Simulation summary

MnCu2Zn6(010) surface (space group C2/m), 7.6 Å thick layer
functional: HSE06 hybrid DFT
remark: not the ground state; doubtful
average DOS within approximately ±0.2 eV of the Fermi level: 0.315 states/eV per atom
spin polarization near the Fermi level: -22.70 %

IrRh2In3, thin (010)-oriented layer, approx. thickness: 13 Å, orientation: {110} (parent cubic basis), substitution: Ga for outermost In
functional: SG4
average DOS within approximately ±0.2 eV of the Fermi level: 0.570 states/eV per atom

HfTi4C2N3(001) surface (space group C2/m), 19.3 Å thick layer
functional: r2SCAN meta-GGA
average DOS within approximately ±0.2 eV of the Fermi level: 0.316 states/eV per atom

YRu2GeSi(100) surface (space group I4mm), 6.2 Å thick layer
functional: r2SCAN meta-GGA
average DOS within approximately ±0.2 eV of the Fermi level: 0.643 states/eV per atom

LiO3 (space group Imm2)
functional: optB88-vdW
average DOS within approximately ±0.2 eV of the Fermi level: 0.195 states/eV per atom
mean magnitude of the group velocity on the Fermi surface: 3.428 10⁵ m/s

Sr3Ca5 (space group R-3m), (11-20) surface, 6.0 Å film
functional: GGA-PBEsol
remark: doubtful
average DOS within approximately ±0.2 eV of the Fermi level: 1.762 states/eV per atom

Sc3Cu4Si2(10-10) surface (space group P-62m), 11.0 Å thick layer
functional: r2SCAN meta-GGA
average DOS within approximately ±0.2 eV of the Fermi level: 0.535 states/eV per atom

HgTl, thin (110)-oriented layer, about 11 Å thick, with zinc in place of the outermost mercury
functional: WC
average DOS within approximately ±0.2 eV of the Fermi level: 0.476 states/eV per atom

Pt3Cu2(10-10) surface (space group P-3m1), 4.7 Å thick layer
functional: HISS
average DOS within approximately ±0.2 eV of the Fermi level: 0.442 states/eV per atom

BaMgPt2Al(100) surface (space group I-4m2), 8.6 Å thick layer
functional: GGA-PBEsol
remark: doubtful
average DOS within approximately ±0.2 eV of the Fermi level: 0.476 states/eV per atom

Sc2IrO6(001) surface (space group P42/mnm), 14.0 Å thick layer
functional: GGA-PBEsol
average DOS within approximately ±0.2 eV of the Fermi level: 0.734 states/eV per atom

V2WMo2 (space group R-3m)
functional: SCAN+rVV10
average DOS within approximately ±0.2 eV of the Fermi level: 0.565 states/eV per atom

Rh3Cu(11-20) surface (space group R-3m), 6.7 Å thick layer
functional: HSE06 hybrid DFT
average DOS within approximately ±0.2 eV of the Fermi level: 0.774 states/eV per atom

V7W2Mo2(100) surface (space group C2/m), 5.4 Å thick layer
functional: HSE06 hybrid DFT
average DOS within approximately ±0.2 eV of the Fermi level: 0.669 states/eV per atom

Ti2SnN, thin (11-20)-oriented layer, ~8 Å thick, indexed on the ordered crystal's axes
functional: vdW-DF-cx
average DOS within approximately ±0.2 eV of the Fermi level: 0.627 states/eV per atom

TaRhP(001) surface (space group Pnma), 3.6 Å thick layer
functional: GGA-PBEsol
average DOS within approximately ±0.2 eV of the Fermi level: 0.802 states/eV per atom

Co5NiAl6(100) surface (space group P2/m), 18.0 Å thick layer
functional: r2SCAN+rVV10
average DOS within approximately ±0.2 eV of the Fermi level: 0.479 states/eV per atom

La2ScTiO6(010) surface (space group P21/c), 8.5 Å thick layer
functional: GGA-PBEsol
average DOS within approximately ±0.2 eV of the Fermi level: 0.194 states/eV per atom
spin polarization near the Fermi level: 72.11 %
maximum local spin moment: 0.523 μ_B

Ni5GeS2 (space group I4/mmm)
functional: r2SCAN meta-GGA
average DOS within approximately ±0.2 eV of the Fermi level: 0.620 states/eV per atom

Hf5NbRh4 (space group P4/mmm)
functional: vdW-DF2
average DOS within approximately ±0.2 eV of the Fermi level: 0.775 states/eV per atom

Ti2Ru5Al3(110) surface (space group P2/m), 8.3 Å thick layer
functional: r2SCAN meta-GGA
average DOS within approximately ±0.2 eV of the Fermi level: 0.599 states/eV per atom

IrNi3(110) surface (space group P4/mmm), 5.5 Å thick layer
functional: HSE06 hybrid DFT
remark: doubtful: the cells may be in different spin or electronic states, so their differences needn't come from the stated change
average DOS within approximately ±0.2 eV of the Fermi level: 0.244 states/eV per atom
spin polarization near the Fermi level: 9.37 %
maximum local spin moment: 1.151 μ_B

Ti2CoGa3 (space group P63/mmc), (10-10) surface, 4.3 Å film
functional: GGA-PBEsol
average DOS within approximately ±0.2 eV of the Fermi level: 1.044 states/eV per atom
spin polarization near the Fermi level: 2.93 %
maximum local spin moment: 0.604 μ_B

CaAgGa4 (space group C2/m), (001) surface, 15.5 Å film
functional: r2SCAN+D3(BJ)-ATM
average DOS within approximately ±0.2 eV of the Fermi level: 0.386 states/eV per atom